- NpBi3 [#221]: r2SCAN width of the energy window where the principal components of Re ε differ in sign 0.00 eV, chroma 2, lightness index L* 85, a* (redness/greenness) -1, b* color value (+ yellow, − blue) 2, minimum plasma energy over polarizations 5.59 eV
- La3MgO [#221]: r2SCAN width of the energy window where the principal components of Re ε differ in sign 0.00 eV, chroma 7, lightness index L* 85.5, a* (redness/greenness) -2, b* color value (+ yellow, − blue) 6, minimum plasma energy over polarizations 4.38 eV
- Ti3SnN [#221]: r2SCAN width of the energy window where the principal components of Re ε differ in sign 0.00 eV, chroma 12, lightness index L* 79.3, a* (redness/greenness) -2, b* color value (+ yellow, − blue) 12, minimum plasma energy over polarizations 3.53 eV
- CaCuAl4 [Cmcm]: r2SCAN+rVV10 width of the energy window where the principal components of Re ε differ in sign 0.00 eV, chroma 1, lightness index L* 84, a* (redness/greenness) 0.00, b* color value (+ yellow, − blue) -1, minimum plasma energy over polarizations 3.66 eV
- RbAu4Zn4 [#87]: r2SCAN width of the energy window where the principal components of Re ε differ in sign 0.00 eV, chroma 18, lightness index L* 84.4, a* (redness/greenness) 5, b* color value (+ yellow, − blue) 17, minimum plasma energy over polarizations 4.97 eV
- Sr2Cu15Zn2 [#166]: r2SCAN width of the energy window where the principal components of Re ε differ in sign 0.00 eV, chroma 6, lightness index L* 84.3, a* (redness/greenness) 5, b* color value (+ yellow, − blue) 5, minimum plasma energy over polarizations 4.47 eV
- BiRe2O6 [#15]: r2SCAN width of the energy window where the principal components of Re ε differ in sign 0.25 eV, chroma 11, lightness index L* 53, a* (redness/greenness) 11, b* color value (+ yellow, − blue) 0.0, minimum plasma energy over polarizations 0.75 eV
- Sc4SiS2 [#63]: r2SCAN width of the energy window where the principal components of Re ε differ in sign 0.00 eV, chroma 2, lightness index L* 69, a* (redness/greenness) -2, b* color value (+ yellow, − blue) -1, minimum plasma energy over polarizations 1.97 eV
- HfMoAl [#38]: r2SCAN width of the energy window where the principal components of Re ε differ in sign 0.00 eV, chroma 3, lightness index L* 80.8, a* (redness/greenness) 1, b* color value (+ yellow, − blue) 2, minimum plasma energy over polarizations 2.28 eV
- Fe3Ge [Fm-3m]: r2SCAN width of the energy window where the principal components of Re ε differ in sign 0.00 eV, chroma 9, lightness index L* 82.1, a* (redness/greenness) -2, b* color value (+ yellow, − blue) 9, minimum plasma energy over polarizations 6.18 eV
- Ni2Si [#62]: r2SCAN width of the energy window where the principal components of Re ε differ in sign 0.00 eV, chroma 5, lightness index L* 76.5, a* (redness/greenness) 1, b* color value (+ yellow, − blue) 5, minimum plasma energy over polarizations 4.24 eV
- ZrFe4Al [#216]: r2SCAN width of the energy window where the principal components of Re ε differ in sign 0.00 eV, chroma 6, lightness index L* 80, a* (redness/greenness) -1, b* color value (+ yellow, − blue) 6, minimum plasma energy over polarizations 3.24 eV